Computed values

trigonal ordered Mg0.125Cd0.875O in P3m1 by r2SCAN -> effective mass of conduction electrons within the a–b plane 0.14 m₀, electron m* (∥ c) 0.16 m₀
monoclinic AgIrS2 in P2_1/m by r2SCAN -> electron effective mass at 2° from c* 0.32 m₀, electron effective mass along [010] 0.34 m₀, effective mass of electrons at an angle of 2° to the crystallographic a axis 0.39 m₀
Dy2GeI2 in P-3m1 by r2SCAN+rVV10 -> effective mass of conduction electrons within the a–b plane 0.23 m₀, electron m* (∥ c) 1.3 m₀
tetragonal Na2AgAsSe4 in I-4 by r2SCAN+rVV10 -> effective mass of conduction electrons within the a–b plane 1.8 m₀, electron m* (∥ c) 1.1 m₀